According to PBEsol on HSE06 geometries, Zn on Si's site next to Zn on Si's site in diamond cubic Si in Fd-3m (charge -1, spin 1/2, about C2h symmetry, nucleus: Si with 4 Si at 2.34 to 2.36 Å, 3.8 Å from the atom with the most spin, mean of 4 alike) (remark: probably depends on the cell's size) has a net unpaired spin inside the atomic Voronoi polyhedron of 0.011 electrons.